Simulation summary

A surface Zr atom (bonded to 6 O, and to Cl of the adsorbate; 1.6 Å below the adsorbate-free surface's top heavy atom; one of 2 alike) beside the adsorbed product of the step O-H* + SiCl4 → O-SiCl3* + HCl on hydroxylated monoclinic ZrO2(-111), with 4.5 bridging OH per nm² (coverage 0.75 per nm²) was studied in r²SCAN+rVV10 (remark: the product may have lower forms), where its shortest Zr–O bond length equals 2.00 Å, its maximum bond distance r_max(Zr–O) equals 2.28 Å and its Zr–Cl bond length to the adsorbate equals 3.02 Å.